First-principles data

DFT-HSE06 predicts that the (1 1 0) face of ordered ScAs0.5Sb0.5 (space group P4/mmm) (slab thickness = 8.4 Å) (remark: doubtful: it includes the strain energy of another functional's geometry) has a surface energy per unit area of 0.59 J/m2.

BEEF-vdW gives the (11-20) face of Ge3SeTe2 (space group P3m1) (slab thickness = 8.2 Å) (remark: doubtful: it includes the strain energy of another functional's geometry) a surface energy per unit area of 0.27 J/m2.

DFT-HSE06 predicts that the (100) surface of Cu5Zn2Al (space group I4/mmm) (3.7 Å film) (remark: doubtful: it includes the strain energy of another functional's geometry) has a surface energy per unit area of 1.32 J/m2.

DFT-PBEsol predicts that the (110) surface of Ca3AgIn2 (space group P4/mmm) (13.1 Å film) has a surface energy per unit area of 0.70 J/m2.

r²SCAN+D3(BJ)-ATM predicts that the (1 0 0) face of YInV2O8 (space group I-4m2) (slab thickness = 7.0 Å) has a surface energy per unit area of 0.71 J/m2.

MACE-MPA-0 (machine-learned potential) predicts that the (11-20) surface of Pb2CdSnTe4 (space group R3m) (6.7 Å film) has a surface energy per unit area of 0.28 J/m2.

MACE-MPA-0 (machine-learned potential) predicts that the (0 0 1) face of CaCO3 (calcium carbonate) (space group P-1) (slab thickness = 12.5 Å) has a surface energy per unit area of 0.40 J/m2. Experiment gives CaCO3 (R-3c) a surface energy of 0.23 J/m² (single crystal, 298 K).

DFT-PBEsol predicts that the (11-20) face of ordered Sn0.25Ge0.75Se0.75Te0.25 (space group R3m) (slab thickness = 4.0 Å) has a surface energy per unit area of 0.26 J/m2.

DFT-r2SCAN predicts that the (1 1 0) face of Heusler TiPd2Sn (slab thickness = 4.5 Å) has a surface energy per unit area of 1.29 J/m2.

AM05 gives the (0 1 0) face of Ni3Si4 (space group C2/m) (slab thickness = 3.6 Å) (remark: doubtful: it includes the strain energy of another functional's geometry) a surface energy per unit area of 1.83 J/m2.

PET-OMAD-S (machine-learned potential) predicts that the (1 0 0) face of matlockite-type BaFI (space group P4/nmm) (slab thickness = 6.9 Å) has a surface energy per unit area of 0.35 J/m2.

PET-OMat-S (machine-learned potential) gives the (100) surface of BPSe4 (space group I-4) (11.2 Å film) a surface energy per unit area of 0.17 J/m2.

DFT-r2SCAN predicts that the (1 1 0) face of PdAgZn2 (space group Fm-3m) (slab thickness = 8.7 Å) has a surface energy per unit area of 1.12 J/m2.

HISS gives the (1 0 1) face of RhPt4Al5 (space group P4/m) (slab thickness = 11.3 Å) (remark: doubtful: it includes the strain energy of another functional's geometry) a surface energy per unit area of 1.74 J/m2.

optB88-vdW predicts that the (11-20) face of CsLiTlBi (space group R3m) (slab thickness = 9.8 Å) (remark: doubtful: it includes the strain energy of another functional's geometry) has a surface energy per unit area of 0.37 J/m2.

DFT-r2SCAN gives the (11-20) face of Al3B2As5 (space group R3m) (slab thickness = 5.6 Å) a surface energy per unit area of 0.64 J/m2.

DFT-PBEsol predicts that the (1 1 0) face of LiScAuAl (space group F-43m) (slab thickness = 4.5 Å) has a surface energy per unit area of 1.36 J/m2.

DFT-HSE06 predicts that the (0 0 1) face of WRu2 (space group I41/amd) (slab thickness = 17.6 Å) (remark: doubtful: it includes the strain energy of another functional's geometry) has a surface energy per unit area of 3.58 J/m2.

SG4 gives the (11-20) face of SrLaCu2As2 (space group P-3m1) (slab thickness = 8.3 Å) (remark: doubtful: it includes the strain energy of another functional's geometry) a surface energy per unit area of 1.16 J/m2.

SevenNet-0 (machine-learned potential) predicts that the (10-11) face of hexagonal lanthanum(III) oxide (slab thickness = 8.9 Å) has a surface energy per unit area of 0.82 J/m2.

PET-MAD-S 1.6 (machine-learned potential) gives the (1 1 0) face of CaIr2Sn2 (space group P4/nmm) (slab thickness = 6.5 Å) a surface energy per unit area of 1.18 J/m2.

DFT-PBEsol gives the (1 0 1) face of Sc3Ir2Zn (space group P4/mmm) (slab thickness = 12.1 Å) a surface energy per unit area of 2.20 J/m2.

mBEEF gives the (1 0 1) face of YCuBi2 (space group P4/nmm) (slab thickness = 8.1 Å) (remark: doubtful: it includes the strain energy of another functional's geometry) a surface energy per unit area of 0.62 J/m2.

DFT-PBEsol gives the (101) surface of HfCoGe2 (space group P4/nmm) (10.4 Å film) a surface energy per unit area of 1.81 J/m2.